DFT results

## (111) face of bare copper, ordered monolayer of the thiol C6HF5S (R-SH → RS* + ½ H2, R = pentafluorophenyl), grafting density 3.64 molecules/nm², 2 per simulation cell
optB88-vdW on rev-vdW-DF2 geometries results
remark: not checked against measurements; without the metal adatoms that real thiolates bind
reaction energy per molecule relative to the uncoated surface and gas-phase molecules (negative = favorable): -1.42 eV

## clean (0001) facet of α-phase Al2O3, ordered monolayer of the thiol C12H26S (R-SH → RS* + H*, R = dodecyl, H* on a surface anion), grafting density 5.11 molecules/nm², 1 per simulation cell
r²SCAN+rVV10 on rev-vdW-DF2 geometries results
remark: not checked against measurements
reaction energy per molecule relative to the uncoated surface and gas-phase molecules (negative = favorable): -2.41 eV

## bare monoclinic HfO2(001), ordered monolayer of the alcohol C12H26O (R-OH → RO* + H*, R = dodecyl, H* on a surface anion), 3.79 molecules per nm², 1 per cell
rev-vdW-DF2 results
remark: not checked against measurements
reaction energy per molecule relative to the uncoated surface and gas-phase molecules (negative = favorable): -3.02 eV
ΔE_rxn per unit area (vs uncoated surface + gas, negative if exothermic): -11.4 eV/nm²